* ordered Ga0.5Al0.5Te0.5Se0.5 [P3m1], V_{Al}× defect (site 3 of 4), calculated in a cell of 48 atoms: DD-PBE0 largest single-site spin moment (m_max) 0.087 μ_B
* La3Pd8Cu [Cm], V_{La}× defect (next to 4 La and 12 Pd), calculated in a cell of 36 atoms: HSE06 density of states within about 0.4 eV of the Fermi energy 0.319 states/eV per atom
* VSn2 [P6_422]: LDA density of states within about 0.2 eV of the Fermi energy 0.867 states/eV per atom, spin polarization near EF 11.20 %, largest single-site spin moment (m_max) 0.209 μ_B
* Co2Si3(0001) surface [P-3m1], thickness t = 13.9 Å: PBEsol work function Φ 4.70 eV
* Sr2PtPd3 [R-3m]: r2SCAN lattice constant a 5.554 Å, cell parameter along the c axis 13.55 Å
* Ca3Al2Ge4 [C2/m]: PBEsol volume 21.7 Å³/atom
* ordered Hf0.5Zr2.5Ru2(110) surface [P4/mmm], thickness t = 4.6 Å: HSE06 computed VBM–CBM gap 0.00 eV
* BaHfP2(11-20) surface [R-3m], thickness t = 5.8 Å: mTASK E_vac − E_VBM 2.66 eV